First-principles data

the (001) monoclinic MgAg4In surface (C2/m, No. 12) was studied in r²SCAN (remark: on the MgAg2 side of (001), nearest to Ag and Mg), where its r2SCAN H2(g) dissociative chemisorption barrier equals 0.968 eV and its transition-state energy E_TS for dissociative adsorption of H2 (r²SCAN) equals 0.97 eV. Within r²SCAN, the (10-10) WZ aluminium arsenide surface (remark: on (10−10), next to Al and As) is found to have a r2SCAN H2(g) dissociative chemisorption barrier of 0.812 eV, a transition-state energy E_TS for dissociative adsorption of H2 (r²SCAN) of 0.81 eV and a r2SCAN final-state (FS) energy of H2 split into neighbouring adsorbates of -0.42 eV. Within r²SCAN, the (11-21) hexagonal ZrNiAl surface (P-62m, No. 189) (remark: on the NiAl side of (11−21)) is found to have a r2SCAN H2(g) dissociative chemisorption barrier of 0 eV. the (311) cubic YRh2 surface (Fd-3m, No. 227) was studied in the study of a molecule's splitting in DFT (r²SCAN, on a path from the gas that only a learned potential relaxed) (remark: on (311)), where its r2SCAN H2(g) dissociative chemisorption barrier equals 0 eV. the (211) tetragonal YPd2O4 surface (I4_1/a, No. 88) was studied in r²SCAN (remark: on (211), with the saddle 0.61 eV below the gas), where its r2SCAN H2(g) dissociative chemisorption barrier equals 0 eV. Within r²SCAN, the (0001) trigonal InWO4 surface (P-3m1, No. 164) (remark: on (0001), next to O and W) is found to have a r2SCAN H2(g) dissociative chemisorption barrier of 1.502 eV, a DFT-r2SCAN reaction barrier for H2 dissociation from the adsorbed molecular precursor of 1.56 eV, a transition-state energy E_TS for dissociative adsorption of H2 (r²SCAN) of 1.50 eV and a r2SCAN final-state (FS) energy of H2 split into neighbouring adsorbates of 0.48 eV. the (102) chalcopyrite BeSiAs2 surface (I-42d, No. 122) was studied in r²SCAN (remark: on (102), nearest to As and Si), where its r2SCAN H2(g) dissociative chemisorption barrier equals 0.2 eV, its DFT-r2SCAN reaction barrier for H2 dissociation from the adsorbed molecular precursor equals 0.27 eV and its transition-state energy E_TS for dissociative adsorption of H2 (r²SCAN) equals 0.20 eV. the (001) orthorhombic Sr6Cd5 surface (Immm, No. 71) was studied in r²SCAN (remark: on the SrCd side of (001), next to Cd and Sr), where its r2SCAN H2(g) dissociative chemisorption barrier equals 0.186 eV, its r2SCAN final-state (FS) energy of H2 split into neighbouring adsorbates equals -0.69 eV and its transition-state energy E_TS for dissociative adsorption of H2 (r²SCAN) equals 0.19 eV.